DFT results

## Cs2ThW3O12 (R-3m)
r2SCAN meta-GGA results
ΔE_f: -2.64 eV/atom

## Li3Y2ScS6 (C2/m)
r2SCAN meta-GGA results
ΔE_f: -2.08 eV/atom

## Rb3NaAu2Bi2 (Pm)
r2SCAN+rVV10 results
ΔE_f: -0.44 eV/atom

## CaIr2Al2 (P4/mbm)
r2SCAN meta-GGA results
ΔE_f: -0.82 eV/atom

## Ba2CrHfO6 (I4/mmm)
r2SCAN+U results
ΔE_f: -3.15 eV/atom

## SrTa2Ir2 (I4/mmm)
r2SCAN meta-GGA results
ΔE_f: -0.54 eV/atom

## NiCoFeO4 (Imma)
r2SCAN+U results
ΔE_f: -1.40 eV/atom

## SrZrTeO6 (P312)
r2SCAN meta-GGA results
ΔE_f: -2.53 eV/atom